Calculated properties

* the reaction cyclo[CH(SiH)CHCHCHCH]* → cyclo[CH(Si)CHCHCHCH]* + H* on Si-terminated NbSi2(10-12): RPBE//rev-vdW-DF2 activation barrier from the adsorbed reactant 0.02 eV
* *BHOH → *BOH + *H over W(110): rev-vdW-DF2 (remark: this method missed its lab check) activation barrier from the adsorbed reactant 0.17 eV
* Mo(NH)F4* → Mo(HF)NF3* on the Mo/N-terminated β-Mo2N(001) surface: rev-vdW-DF2 (remark: this method missed its lab check) activation barrier from the adsorbed reactant 1.18 eV
* reaction Ru(cyclo[C(C(CH3)2)CHCHC(CH3)CHCH])* → Ru* + cyclo[C(C(CH3)2)CHCHC(CH3)CHCH]* on Ru(0001): optB88-vdW//rev-vdW-DF2 (remark: the same calculation in rev-vdW-DF2 missed its lab check; the barrier may be too low, as DFT didn't follow the whole path) activation barrier from the adsorbed reactant 0.38 eV
* the reaction SiH* → H* + Si* on Rh(111) precovered with 7.9 CO per nm², 1.01 nm² cell: r2SCAN+rVV10//rev-vdW-DF2 (remark: the same calculation in rev-vdW-DF2 missed its lab check on clean surfaces' barriers; the barrier may be too high, as the path starts above the reactants' lowest state; the slab's lower magnetic state isn't used) activation barrier from the adsorbed reactant 0.60 eV, reverse activation barrier from the separately adsorbed products 0.41 eV
* decomposition of adsorbed Al(N(CH3)2)F to surface-bound Al(N(CH3)2) and an adsorbed fluorine atom on the Al/Rh-terminated (110) surface of RhAl: RPBE//rev-vdW-DF2 activation barrier from the adsorbed reactant 0.83 eV
* dissociation of adsorbed HCHO into adsorbed HCO and an adsorbed H atom on Al-terminated γ-TiAl(110): r2SCAN+rVV10//rev-vdW-DF2 (remark: the same calculation in rev-vdW-DF2 missed its lab check; the slab's lower magnetic state isn't used) activation barrier from the adsorbed reactant 0.81 eV, energy of the transition state relative to the gas-phase reactant -1.46 eV
* C2H5(ads) → CH3(ads) + CH2(ads) on CoSi2(111) with Si termination: optB88-vdW//rev-vdW-DF2 (remark: the same calculation in rev-vdW-DF2 missed its lab check) activation barrier from the adsorbed reactant 1.79 eV
* the reaction SiH2CH2CHCH2* → SiHCH2CHCH2* + H* on Ni-terminated δ-Ni2Si(100) (axes b < a < c): optB88-vdW//rev-vdW-DF2 (remark: the same calculation in rev-vdW-DF2 missed its lab check) activation barrier from the adsorbed reactant 0.43 eV
* AlH(CH3)Cl* → Al(CH3)Cl* + H* on the Al-terminated θ-CuAl2(001) surface: RPBE//rev-vdW-DF2 activation barrier from the adsorbed reactant 0.49 eV, energy of the transition state relative to the gas-phase reactant -0.69 eV
* elementary step CH2N* → HCN* + H* at the Co/Si-terminated (100) surface of CoSi: RPBE//rev-vdW-DF2 activation barrier from the adsorbed reactant 0.89 eV
* reaction Co(Cp)* → Co* + (Cp)* on Co(0001): rev-vdW-DF2 (remark: this method missed its lab check; the saddle has no imaginary mode on a rigid slab) activation barrier from the adsorbed reactant 0.52 eV
* *CH3C(C)O → *CH3CC + *O over Cu(111): r2SCAN+rVV10//rev-vdW-DF2 (remark: the same calculation in rev-vdW-DF2 missed its lab check) activation barrier from the adsorbed reactant 1.06 eV
* reaction TaH(Cp)* → Ta(Cp)* + H* on N-terminated ε-TaN(10-11): optB88-vdW//rev-vdW-DF2 (remark: the same calculation in rev-vdW-DF2 missed its lab check) activation barrier from the adsorbed reactant 0.57 eV
* splitting of chemisorbed CHNH2 into adsorbed CNH2 and a hydrogen adatom on Al-terminated Al3Ti(110): rev-vdW-DF2 (remark: this method missed its lab check) activation barrier from the adsorbed reactant 0.59 eV
* reaction Ti(NH3)CpCl3* → Ti(NH3)CpCl2* + Cl* on N/Ti-terminated TiN(100): rev-vdW-DF2 (remark: this method missed its lab check) activation barrier from the adsorbed reactant 0.56 eV
* *MoH2 → *MoH + *H over Mo(111): optB88-vdW//rev-vdW-DF2 (remark: the same calculation in rev-vdW-DF2 missed its lab check) activation barrier from the adsorbed reactant 0.31 eV
* IrH(PF3)3* dissociation into IrH(PF3)2* and PF3* on Ir(111): rev-vdW-DF2 (remark: this method missed its lab check; the saddle is mainly another motion than the bond's breaking) activation barrier from the adsorbed reactant 0.04 eV
* surface reaction Al(N(CH3)2)(Me-amd)(ads) → Al(Me-amd)(ads) + N(CH3)2(ads) on NiAl(110) (Al/Ni termination), Me-amd: N,N'-dimethylacetamidinate: RPBE//rev-vdW-DF2 activation barrier from the adsorbed reactant 0.87 eV
* formation of Mo(PF3)* and PF3* from Mo(PF3)2* on (10-11)-oriented hexagonal MoSi2 with a terminating Si layer: rev-vdW-DF2 (remark: this method missed its lab check; only an estimate, as no saddle converged) activation barrier from the adsorbed reactant 1.36 eV
* elementary step Al(acac)(N(CH3)2)2* → Al(N(CH3)2)2* + acac* over IrAl(110) with mixed Al/Ir termination, acac: acetylacetonate: r2SCAN+rVV10//rev-vdW-DF2 (remark: the same calculation in rev-vdW-DF2 missed its lab check; the saddle has no imaginary mode on a rigid slab; the barrier may be too low, as DFT didn't follow the whole path) activation barrier from the adsorbed reactant 1.09 eV, energy of the transition state relative to the gas-phase reactant -2.04 eV
* the reaction Ni(PF3)4* → Ni(PF3)3* + PF3* on Ni/Si-terminated NiSi(111) precovered with 13.0 Si per nm², 1.54 nm² cell: RPBE//rev-vdW-DF2 (remark: the surface itself rearranges; the search may have missed a lower arrangement of the layer; the reactant is unbound in this method, so this means little) activation barrier from the adsorbed reactant 1.12 eV
* loss of one H atom from adsorbed CH3CHCH3 to the surface, forming CH3CCH3* and H*, on Si-terminated TiSi2 (C54) (111): optB88-vdW//rev-vdW-DF2 (remark: the same calculation in rev-vdW-DF2 missed its lab check) activation barrier from the adsorbed reactant 0.95 eV
* reaction Pt(MeCp)(CH3)2* → Pt(CH3)2* + (MeCp)* on Pt(111): rev-vdW-DF2 (remark: this method missed its lab check) activation barrier from the adsorbed reactant 0.35 eV